First-principles data

formula, symmetry, system, functional, remark, result
MgPt₅Ga, "P4/mmm, No. 123", -, r2SCAN, -, lattice constant a 3.917 Å; lattice constant c 7.257 Å
SrAgCrSe3, P21/m, "Pb substituting for Ag, 1 in 4", r2SCAN, -, lattice constant a 7.827 Å; lattice constant b 3.990 Å; lattice constant c 9.699 Å; mean distance from the doped site to its 8 nearest neighbours 3.102 Å; change in volume per atom 5.598 %
Hf₃CuGa₃, "C2/m, No. 12", "Ta_Hf (9-fold site), doped with 8.33% tantalum", r2SCAN, -, lattice constant a 9.979 Å; lattice constant b 3.932 Å; lattice constant c 13.01 Å; mean distance from the doped site to its 9 nearest neighbours 2.830 Å; change in volume per atom -0.981 %
NiCu, "C2/m, No. 12", -, PBEsol, -, lattice constant a 8.204 Å; lattice constant b 2.479 Å; lattice constant c 4.314 Å; density 9.395 g/cm³; mean distance to the nearest neighbour 2.441 Å; β of the conventional cell 99.94 °
TiGeO4, C2/m, -, HSE06, -, lattice constant a 10.04 Å; lattice constant b 3.752 Å; lattice constant c 7.435 Å; density 4.717 g/cm³; mean distance to the nearest neighbour 1.890 Å; β of the conventional cell 111.9 °
HfNb₁₁, "Cmmm, No. 65", -, r2SCAN, -, lattice constant a 4.696 Å; lattice constant b 14.10 Å; lattice constant c 6.653 Å; density 9.051 g/cm³; mean distance to the nearest neighbour 2.832 Å; shortest distance between two atoms 2.813 Å
AuAlS₂, "C2/c, No. 15", -, r2SCAN, -, lattice constant a 14.51 Å; lattice constant b 3.554 Å; lattice constant c 6.157 Å; β of the conventional cell 107.2 °
Y₂NiAl₄Si₂, "I4/mmm, No. 139", -, r2SCAN, -, lattice constant a 4.100 Å; lattice constant c 19.19 Å
In₆AlP₅Sb₂, "P1, No. 1", -, r2SCAN, -, lattice constant a 4.255 Å; lattice constant b 7.356 Å; lattice constant c 12.77 Å
Tl2Pb2Se3, P-1, -, PBEsol, -, lattice constant a 4.302 Å; lattice constant b 6.736 Å; lattice constant c 7.500 Å
AgAlS2, P3m1, "Ge substituting for Al, 25% Ge", r2SCAN, -, lattice constant a 3.551 Å; lattice constant c 6.837 Å; mean distance from the doped site to its 6 nearest neighbours 2.512 Å; change in volume per atom 1.724 %
MgScPd4Ga2, R-3m, -, r2SCAN, -, lattice constant a 4.447 Å; lattice constant c 21.61 Å
CrRhPtPd, "P4mm, No. 99", "Ti_Cr, sublattice concentration 1/8", PBEsol, -, lattice constant a 2.692 Å; lattice constant c 7.618 Å; mean distance from the doped site to its 12 nearest neighbours 2.663 Å; change in volume per atom 0.924 %
škáchaite (CaCoC₂O₆), -, -, r2SCAN, -, lattice constant a 4.821 Å; lattice constant c 15.90 Å
layered perovskite Sr2RuO4, I4/mmm, "Y substituting for Sr, 1 in 10", r2SCAN, -, lattice constant a 3.863 Å; lattice constant c 12.65 Å; mean distance from the doped site to its 9 nearest neighbours 2.546 Å; change in volume per atom -0.552 %
Sr2SnSe4, Ama2, "Bi substituting for Se (4-fold site), 1 in 16", r2SCAN, -, lattice constant a 10.44 Å; lattice constant b 10.91 Å; lattice constant c 7.728 Å; mean distance from the doped site to its nearest neighbour 2.904 Å; change in volume per atom 1.653 %
fluorite-type PtSn₂, -, "In_Pt, sublattice concentration 1/8", r2SCAN, -, lattice constant a 6.564 Å; mean distance from the doped site to its 8 nearest neighbours 2.975 Å; change in volume per atom 3.881 %
Pb₂AsI, "R3m, No. 160", -, r2SCAN, -, lattice constant a 4.376 Å; lattice constant c 24.54 Å
stannite Cu₂HgGeS₄, -, "Se_S, sublattice concentration 1/16", r2SCAN, -, lattice constant a 5.526 Å; lattice constant c 10.52 Å; mean distance from the doped site to its 4 nearest neighbours 2.466 Å; change in volume per atom 0.975 %
BaSr₂Zn₄, "Immm, No. 71", -, r2SCAN, -, lattice constant a 4.482 Å; lattice constant b 4.606 Å; lattice constant c 20.39 Å; density 4.529 g/cm³; mean distance to the nearest neighbour 2.958 Å; shortest distance between two atoms 2.662 Å
Ni₂HfGe₂, "I4/mmm, No. 139", "Cu_Ni, doped with 10% copper", r2SCAN, -, lattice constant a 3.807 Å; lattice constant c 10.01 Å; mean distance from the doped site to its 4 nearest neighbours 2.351 Å; change in volume per atom 0.422 %
Au₅Ag₅Sn₂, "C2/m, No. 12", "Ga_Sn, sublattice concentration 1/6", r2SCAN, -, lattice constant a 12.79 Å; lattice constant b 4.163 Å; lattice constant c 9.231 Å; mean distance from the doped site to its 12 nearest neighbours 2.917 Å; change in volume per atom -1.067 %
TaW₆, "I4/mmm, No. 139", "vanadium incorporated on the tungsten sublattice (site 3 of 3), sublattice concentration 1/30", PBEsol, -, lattice constant a 3.162 Å; lattice constant c 22.19 Å; mean distance from the doped site to its 8 nearest neighbours 2.715 Å; change in volume per atom -0.451 %
Ba2MnO3, C2/c, "La substituting for Ba (site 2 of 2), 1 in 8", r2SCAN, not the ground state, lattice constant a 5.789 Å; lattice constant b 11.51 Å; lattice constant c 12.60 Å; mean distance from the doped site to its 6 nearest neighbours 2.534 Å; change in volume per atom -2.452 %